Computed values

Calculations on C6H6CuN2O4 (space group C2/c) with r2SCAN+rVV10 yield a mean Bader effective charge Q$_{B}$ of Cu of 1.23 e, a mean Bader effective charge Q$_{B}$ of C of 0.94 e, a mean Bader effective charge Q$_{B}$ of O of -1.25 e, a mean Bader effective charge Q$_{B}$ of N of -1.32 e and a mean Bader effective charge Q$_{B}$ of H of 0.13 e. Calculations on BeCuAsO$_{4}$ (space group I-4, tetragonal) with r2SCAN yield a mean Bader effective charge Q$_{B}$ of Cu of 0.76 e, a mean Bader effective charge Q$_{B}$ of Be of 1.76 e, a mean Bader effective charge Q$_{B}$ of As of 2.84 e and a mean Bader effective charge Q$_{B}$ of O of -1.34 e. Calculations on AgPd$_{3}$Sr$_{2}$As$_{4}$ (space group P-4m2, tetragonal) with r2SCAN yield a mean Bader effective charge Q$_{B}$ of Sr of 1.44 e, a mean Bader effective charge Q$_{B}$ of Pd of -0.40 e, a mean Bader effective charge Q$_{B}$ of Ag of -0.03 e and a mean Bader effective charge Q$_{B}$ of As of -0.41 e. Calculations on MnCu$_{2}$NaCl$_{6}$ (space group C2/c, monoclinic) with r2SCAN+U yield a mean Bader effective charge Q$_{B}$ of Na of 0.88 e, a mean Bader effective charge Q$_{B}$ of Cu of 0.85 e, a mean Bader effective charge Q$_{B}$ of Mn of 1.48 e and a mean Bader effective charge Q$_{B}$ of Cl of -0.68 e. Calculations on CaBiO$_{5}$N (space group Imm2, orthorhombic) with r2SCAN+rVV10 yield a mean Bader effective charge Q$_{B}$ of Ca of 1.61 e, a mean Bader effective charge Q$_{B}$ of Bi of 1.93 e, a mean Bader effective charge Q$_{B}$ of N of 0.88 e and a mean Bader effective charge Q$_{B}$ of O of -0.89 e. Calculations on Mn$_{5}$Sc$_{2}$B$_{4}$ (space group Fmmm, orthorhombic) with r2SCAN yield a mean Bader effective charge Q$_{B}$ of Sc of 1.62 e, a mean Bader effective charge Q$_{B}$ of Mn of 0.20 e and a mean Bader effective charge Q$_{B}$ of B of -1.06 e. With r2SCAN+rVV10, we obtain for NpOCl$_{2}$ (space group Immm, orthorhombic) a mean Bader effective charge Q$_{B}$ of Np of 2.44 e, a mean Bader effective charge Q$_{B}$ of O of -1.11 e and a mean Bader effective charge Q$_{B}$ of Cl of -0.67 e. Calculations on NiCa$_{2}$As$_{2}$ (space group Cmc2$_{1}$, orthorhombic) with r2SCAN yield a mean Bader effective charge Q$_{B}$ of Ca of 1.40 e, a mean Bader effective charge Q$_{B}$ of Ni of 0.01 e and a mean Bader effective charge Q$_{B}$ of As of -1.41 e. Calculations on NiNaPS$_{4}$ (space group I4/mcm, tetragonal) with r2SCAN yield a mean Bader effective charge Q$_{B}$ of Na of 0.89 e, a mean Bader effective charge Q$_{B}$ of Ni of 0.60 e, a mean Bader effective charge Q$_{B}$ of P of 1.52 e and a mean Bader effective charge Q$_{B}$ of S of -0.75 e. Calculations on TiH2Cl3 (space group P63/mmc) with r2SCAN+U+rVV10 yield a mean Bader effective charge Q$_{B}$ of Ti of 1.89 e, a mean Bader effective charge Q$_{B}$ of H of 0.00 e and a mean Bader effective charge Q$_{B}$ of Cl of -0.63 e. With r2SCAN, we obtain for Ni$_{5}$Y$_{2}$B$_{4}$ (space group C2/m, monoclinic) a mean Bader effective charge Q$_{B}$ of Y of 1.76 e, a mean Bader effective charge Q$_{B}$ of Ni of -0.29 e and a mean Bader effective charge Q$_{B}$ of B of -0.52 e. With r2SCAN+rVV10, we obtain for C$_{3}$H$_{13}$Cl$_{2}$N$_{3}$OPt (space group P-1, triclinic) a mean Bader effective charge Q$_{B}$ of N of -1.16 e, a mean Bader effective charge Q$_{B}$ of H of 0.24 e, a mean Bader effective charge Q$_{B}$ of Pt of 0.65 e, a mean Bader effective charge Q$_{B}$ of C of 0.71 e, a mean Bader effective charge Q$_{B}$ of O of -1.26 e and a mean Bader effective charge Q$_{B}$ of Cl of -0.58 e. With r2SCAN, we obtain for Ba2HfTiO6 (space group P4mm) a mean Bader effective charge Q$_{B}$ of Ba of 1.58 e, a mean Bader effective charge Q$_{B}$ of Hf of 2.66 e, a mean Bader effective charge Q$_{B}$ of Ti of 2.31 e and a mean Bader effective charge Q$_{B}$ of O of -1.35 e. Calculations on AuPt$_{3}$La$_{2}$Ge$_{4}$ (space group P-4m2, tetragonal) with r2SCAN yield a mean Bader effective charge Q$_{B}$ of La of 1.65 e, a mean Bader effective charge Q$_{B}$ of Pt of -1.16 e, a mean Bader effective charge Q$_{B}$ of Au of -0.72 e and a mean Bader effective charge Q$_{B}$ of Ge of 0.23 e. With r2SCAN, we obtain for Zr4CoAu (space group P4/mcc) a mean Bader effective charge Q$_{B}$ of Zr of 0.87 e, a mean Bader effective charge Q$_{B}$ of Co of -1.90 e and a mean Bader effective charge Q$_{B}$ of Au of -1.59 e. With r2SCAN, we obtain for Nb$_{2}$S$_{3}$ (space group C2/m, monoclinic) a mean Bader effective charge Q$_{B}$ of Nb of 1.53 e and a mean Bader effective charge Q$_{B}$ of S of -1.02 e.